Calculated properties

DD-PBE0 run on amorphous indium gallium oxide (1:5 In:Ga) with one O replaced by Cl, O site, d(O–Ga) = 1.89, 1.93, 2.06, 2.28 Å in the pristine structure (remark: a learned potential made the glass; not checked against measurements; one site in one model; includes a lasting rearrangement of the glass; a lower form of another sort isn't counted) finished: Fermi level, counted upwards from the conduction band minimum, at which the ion takes two electrons and parts into a neutral O vacancy and a distant ion (charge +1) = -0.32 eV
TASK run on interstitial H near the interface of orthorhombic HfO2(100) on amorphous SiO2, 6.4 Å into the amorphous SiO2 from interface 1, bonded to 1 O at charge +1, bonded to 1 Si at charge -1 (remark: one site in one model; a metastable level in HSE06; the H stays a proton, with its electrons on the stack's own atoms; its depth differs with its charge; the same calculation in HSE06 missed its lab check) finished: trap level Et(0/-1) referenced to EV of orthorhombic HfO2 = 3.31 eV
HSE06 on r²SCAN geometries run on amorphous In-Zn oxide (In:Zn = 2:1), O atom (bonded to 4 In; 2.43 Å from the defect) at interstitial H (charge +1; as a hydroxyl; nearest metals Zn at 2.5 Å, In at 2.6 Å, In at 2.6 Å, Zn at 2.7 Å and In at 2.8 Å) (remark: such values missed their lab check; a learned potential made the glass; the sign means little, as η is near 1) finished: ¹⁷O NMR quadrupolar coupling parameter C_Q = 1.72 MHz
optB86b-vdW on r²SCAN geometries run on W (Pm-3n, no. 223), Zn interstitial migration (remark: not checked against measurements; activation energies built on it missed their lab check) finished: migration energy for three-dimensional diffusion = 0.35 eV
r2SCAN run on Rh at the Σ7 (321)[-111] symmetric tilt grain boundary in bcc Mo, substituting on the most open Mo site, one solute atom per 0.93 nm² (remark: this method missed its lab check) finished: solute binding energy relative to a substitutional site in bulk Mo, negative if bound = -0.46 eV
r2SCAN run on amorphous Ga-Zn mixed oxide with a molar Ga-to-Zn ratio of 1:5, Zn atom (bonded to 4 O; 3.28 Å from the defect) at an O vacancy with one H 2.3 Å away (charge -1; as H on metal; the missing O was bonded to 2 Ga and 1 Zn; the metals nearest to the vacant site are Ga at 1.6 Å, Ga at 1.8 Å, Zn at 2.5 Å, Zn at 2.9 Å and Zn at 3.3 Å) (remark: not checked against measurements; a learned potential made the glass; metals trap two of the electrons, and in HSE06 such forms are almost never as stable as charge +1; without the cell's charged background, about 0.2 eV higher per unit of positive charge; with the core hole its sign may differ) finished: Zn 1s binding energy shift in the initial-state approximation, relative to the Zn mean in the pristine film = -0.31 eV, initial-state chemical shift of the Zn 1s XPS binding energy from the same atom's defect-free value = -0.05 eV
B3LYP-D4/C-PCM run on second TS in the cleavage of the Zr-N linkage of the ZrF3-NH2 cluster by HF in water, modelling the surface oxide on an Zr nitride, 3 further explicit waters, etchant at 1 mol/L, a path on which the metal first binds the new group; at this point: Zr-N breaks finished: Zr–N(leaving group) distance = 3.066 Å, magnitude of the imaginary frequency ν‡ = 154 1/cm
PBE0-D3(BJ)/SMD//B3LYP-D4 run on In–As bond cleavage in InCl2(H2O)-AsH2 (a cluster model of InAs) by H3PO4 in aqueous solution, 1 M etchant, 3 more waters treated explicitly, bond from the metal to the incoming group forms first (remark: this method missed its lab check; includes the metal's uptake of water; the metal may hold too few waters) finished: free energy of intermediate 1 (bond not yet cleaved, new ligand other than water bound to the metal) at 25 °C with respect to the separated reactants = -19.3 kJ/mol, ΔG(TS2, 2 H transfers) vs. separated reactants at 25 °C = 58.2 kJ/mol
r2SCAN run on one additional Cl atom incorporated in an amorphous Ru37Ta37N26 matrix, in one cell, at the highest saddle of the easiest endless path, with nearby atoms Ru 2.23, Ru 2.26, Ta 2.37, Ta 2.40, Ru 2.48, Ta 2.90 Å away, without zero-point energy (remark: not checked against measurements; an unconverged hop may be higher; for H in metallic glasses such barriers are mostly above the measured ones; a learned potential made the glass) finished: activation energy for permeation per atom relative to Cl2 gas = 4.01 eV
r2SCAN run on t-phase Hf0.5Zr0.5O2 (space group P42/nmc) with 12.5 cation% Ce, epitaxial constraint: polar phase (001), biaxial strain -2%, orientation of lowest energy for this phase, 1 SQS, Hf14Zr14Ce4O64 (remark: the same calculation in r2SCAN+rVV10 missed its lab check; the tetragonal cell has distorted in this method) finished: total energy difference with respect to the Pca2_1 ferroelectric film = 11.2 meV per formula unit
TASK run on an In vacancy near the interface of pseudomorphic In0.5Ga0.5As on InP(001), 2.2 Å into the In0.5Ga0.5As from interface 1, at a site bonded to 4 As (remark: one site in one model; a nearby site is lower; a lower state of another sort isn't counted; a broken-symmetry spin state; the same calculation in HSE06 missed its lab check) finished: effective correlation energy U_eff at charge state -2 = 0.23 eV
r2SCAN run on zinc-blende GaAs (F-43m, no. 216), pair made of a B-on-Ga substitution and interstitial H, charge +1, Cs symmetry, atom: the defect's H, with 1 As and 1 Ga as neighbours (remark: the structure may be metastable in r2SCAN) finished: largest wavenumber from the one-atom partial Hessian (rest of the lattice frozen) = 2004 1/cm, single-atom vibrational frequency along the axis of intermediate stiffness with all other atoms frozen = 566 1/cm, Einstein-oscillator wavenumber ν̃_E for one atom vibrating along its axis of smallest force constant in an otherwise rigid lattice = 400 1/cm
harmonic transition-state theory on rev-vdW-DF2 run on surface reaction AlCl(ads) + H(ads) → Al(ads) + HCl(ads) on Rh(100) (remark: this method missed its lab check on barriers; freeing the products takes more than this barrier; only an estimate, as no saddle converged; a reactant or product has no intact minimum) finished: log10 of the forward rate constant in s⁻¹ at 200 °C, per site at unit coverages = -6.4, log10 of the forward rate constant in s⁻¹ at 300 °C, per site at unit coverages = -3.0, log10 of the forward rate constant in s⁻¹ at 400 °C, per site at unit coverages = -0.6
r²SCAN+rVV10 run on fluorinated wurtzite ZnO(10-10) with 11.9 F per nm², etch step *ZnF + HF(g) → *ZnF-F + H (on 1 O), where F is shared with Zn and Zn (HF splitting its H-F bond), before the step the site Zn has bonds of 1.88, 1.93 and 1.99 (to O) and 2.05 Å (to F), 1.34 nm² slab cell (remark: the surface is metastable, as it has a lower form) finished: zero-point energy correction to the adsorption energy prior to reaction = 0.08 eV, ZPE correction to the reaction energy (separated reactants → product) = 0.11 eV
r²SCAN on r²SCAN+rVV10 geometries run on clean Pt(111) surface, C atom (bonded to 3 H and N; one of 8 alike) of intact adsorbed Hf(NMe2)4, coverage 0.94 × 10¹⁴ cm⁻² finished: ground-state partial charge on C from Bader analysis = 0.33 e, Bader atomic charge q(C) in the core-hole final state, hole charge counted = -0.80 e, increase in the adsorbate's Bader electron population with the core hole (an overestimate of the charge transfer) = 0.56, full span of initial-state C 1s XPS shifts within the set of like atoms (highest − lowest) = 0.38 eV
transition-state theory on PBEsol with r²SCAN+rVV10's prefactor run on isolated Cu atom adsorbed at the B-type ledge of Ag(111) (triangular microfacet geometry) (remark: the same calculation in r2SCAN+rVV10 missed its lab check on barriers) finished: terrace diffusion hop rate per path at 25 °C = 6.7e+10 s⁻¹
HSE06 on r²SCAN geometries run on amorphous phase of InGaZnO4 (270 K/ps quench), In atom (neighbours O at 2.08, 2.09, 2.12, 2.20 and 2.33 Å; nearest metal Zn at 2.94 Å; 7.58 Å from the defect) at an O vacancy holding one H (charge 0; as H on metal; the missing O was bonded to 2 In and 2 Zn; nearest metals Zn at 1.7 Å, Zn at 1.8 Å, Ga at 2.7 Å, In at 2.7 Å and Ga at 3.3 Å) (remark: not checked against measurements; a learned potential made the glass; it may ionize in a larger cell; this method's Ga and In couplings were 30 to 70% too small in two measured radicals; the isotropic part lacks core polarization; this form is never the stable one in HSE06) finished: a_iso(¹¹⁵In) = 69.3 MHz, ¹¹⁵In HFCC (smallest-magnitude principal component) = 68.3 MHz, ¹¹⁵In hyperfine coupling tensor principal component (intermediate in magnitude) = 68.4 MHz, ¹¹⁵In A-tensor principal value (largest by absolute value) = 71.2 MHz
binary-encounter-Bethe (BEB) theory on G0W0 levels//ωB97X-D3(BJ) run on gaseous GeH2(CF3), name: dihydrido(trifluoromethyl)germanium (remark: not checked against measurements) finished: total ionization cross section at an incident electron energy of 10 eV = 0.0531 Å², total ionization cross section at an incident electron energy of 12 eV = 0.262 Å², total ionization cross section at an incident electron energy of 15 eV = 0.862 Å², total ionization cross section at an incident electron energy of 20 eV = 2.38 Å², total ionization cross section at an incident electron energy of 30 eV = 5.25 Å², total ionization cross section at an incident electron energy of 50 eV = 7.90 Å²
G0W0@ωB97X-D3(BJ)//ωB97X-D3(BJ) run on gaseous SnMe(OH)2, name: dihydroxo(methyl)tin (remark: not checked against measurements) finished: binding energy of occupied level 1 counted down from the HOMO, degenerate levels counted once = 8.4 eV, binding energy of occupied level 2 counted down from the HOMO, degenerate levels counted once = 10.8 eV, binding energy of occupied level 3 counted down from the HOMO, degenerate levels counted once = 11.1 eV, binding energy of occupied level 4 counted down from the HOMO, degenerate levels counted once = 11.4 eV, binding energy of occupied level 5 counted down from the HOMO, degenerate levels counted once = 11.7 eV, binding energy of occupied level 6 counted down from the HOMO, degenerate levels counted once = 11.9 eV
PBEsol on rescaled r²SCAN geometries run on Ru (P6_3/mmc, no. 194), H_i-N_i defect pair, 96-site cell, pair separation 2.42 Å, 3 common host neighbours, H with 6 and N with 6 Ru neighbours (remark: not checked against measurements) finished: binding energy Eb (positive values indicate an attractive interaction) = -0.126 eV
HSE06 on r²SCAN geometries run on non-crystalline In–Ga–Zn oxide with [In]:[Ga]:[Zn] = 4:1:1, O atom (bonded to 3 In and 1 Zn; 2.95 Å from the defect) at interstitial H (charge +1; as a hydroxyl; nearest metals In at 2.5 Å, In at 2.6 Å, In at 2.6 Å, In at 2.7 Å and Ga at 2.8 Å) (remark: such values missed their lab check; a learned potential made the glass) finished: ¹⁷O NMR quadrupolar coupling parameter C_Q = -0.52 MHz
harmonic transition-state theory on optB88-vdW//rev-vdW-DF2 run on reaction MoO2Cl2* + SiI3* → MoO2Cl* + SiClI3* on Si-terminated hexagonal MoSi2(10-11) (remark: the same calculation in rev-vdW-DF2 missed its lab check on barriers; the surface itself rearranges; an adsorbate has partly split; a lower path, on which other bonds change too, may exist) finished: log10 of the forward rate constant in s⁻¹ at 200 °C, per site at unit coverages = -8.9, log10 of the forward rate constant in s⁻¹ at 300 °C, per site at unit coverages = -5.1, log10 of the forward rate constant in s⁻¹ at 400 °C, per site at unit coverages = -2.4
r²SCAN-D4/SMD//B3LYP-D4 with 12 explicit outer waters run on formation of [Sn(NH3)(H2O)4]²⁺ from [Sn(H2O)5]²⁺ and NH3 in aqueous solution with release of H2O (remark: the same calculation in ωB97M-V/SMD missed its lab check; the method's mean absolute error on like measurements is 2.9 log units) finished: lg K for complex formation at 25 °C = 1.8
r2SCAN run on Ti (P6_3/mmc, no. 194), free-standing [2-1-10] NW (diameter 0.47 nm), 3-atom repeat unit (remark: not checked against measurements; magnetic here, unlike the bulk, perhaps spuriously) finished: energy per atom relative to the bulk crystal at 0 K = 2.045 eV/atom, energy relative to bulk, normalised to the nominal surface area (T = 0 K) = 2.25 J/m²